First-principles data

[PBEsol] Y6O3N2 [C2/m] (remark: without LO-TO splitting): highest phonon wavenumber at q = 0 (without LO–TO splitting) = 460 cm^-1
[MACE-MPA-0 (machine-learned potential)] FeCd2SeTe2 [C2/m] (remark: without LO-TO splitting): highest phonon wavenumber at q = 0 (without LO–TO splitting) = 174 cm^-1
[rev-vdW-DF2] PtReS4 [C2/m] (remark: without LO-TO splitting): highest phonon wavenumber at q = 0 (without LO–TO splitting) = 373 cm^-1
[HSE06] TaZrSe2 [P63/mmc] (remark: without LO-TO splitting): highest phonon wavenumber at q = 0 (without LO–TO splitting) = 297 cm^-1
[GAM] UNi5 [F-43m] (remark: without LO-TO splitting): highest phonon wavenumber at q = 0 (without LO–TO splitting) = 382 cm^-1
[r2SCAN] KInSe [Cmcm] (remark: without LO-TO splitting): highest phonon wavenumber at q = 0 (without LO–TO splitting) = 191 cm^-1
[PET-OMat-S (machine-learned potential)] CoNi2Zn [P4/mmm] (remark: without LO-TO splitting): highest phonon wavenumber at q = 0 (without LO–TO splitting) = 268 cm^-1
[HSE06] AlTaNi2 [P4/mmm] (remark: without LO-TO splitting): highest phonon wavenumber at q = 0 (without LO–TO splitting) = 313 cm^-1
[PBEsol] CaLaCuSSe2 [Cmcm] (remark: without LO-TO splitting): highest phonon wavenumber at q = 0 (without LO–TO splitting) = 271 cm^-1
[EAM (force field)] Pt7Ni [Fm-3m] (remark: without LO-TO splitting): highest phonon wavenumber at q = 0 (without LO–TO splitting) = 189 cm^-1
[HSE06] LiMgPdPb [F-43m] (remark: without LO-TO splitting): highest phonon wavenumber at q = 0 (without LO–TO splitting) = 318 cm^-1
[SevenNet-0 (machine-learned potential)] TaVSi [P4/nmm] (remark: without LO-TO splitting): highest phonon wavenumber at q = 0 (without LO–TO splitting) = 416 cm^-1